{"compound": "trigonal GaTl2La3", "space_group": "No. 164", "method": "DFT (LDA)", "atomic volume [Å^3/atom]": 28}